Simulation summary

DFT-HSE06 run on Pb₈Ti₇GeO₃₂ (Fmm2) finished: theoretical E_gap with SO coupling = 2.60 eV, density ρ = 7.48 g/cm^3, energy relative to competing phases = 97 meV/atom
r2SCAN+rVV10 run on K₆CdTe₄ (P6₃mc) finished: density ρ = 3.29 g/cm^3, energy relative to competing phases = -29 meV/atom, cohesive energy per atom = 2.69 eV/atom